Computed values

LAK ΔSCF on r²SCAN geometries run on amorphous indium gallium zinc oxide with an atomic ratio of In:Ga:Zn = 2:1:1, metal with a share of the trapped electrons at an O vacancy holding one H (charge -1; with two electrons trapped on metals) (remark: not checked against measurements; a learned potential made the glass; most sites may ionize in a larger cell; some sites aren't minima in HSE06; some sites include a lasting rearrangement of the glass; most sites are probably less stable than at charge +1) finished: scatter (1σ) of the core-level In 3d binding-energy shift (over 17 sites where that is In) = 0.20 eV